CHC adsorbed on Rh(111) by rev-vdW-DF2 -> shortest bond from adsorbate C to surface Rh 1.94 Å, C-C bond length within the adsorbate 1.40 Å, C-H bond length within the adsorbate 1.09 Å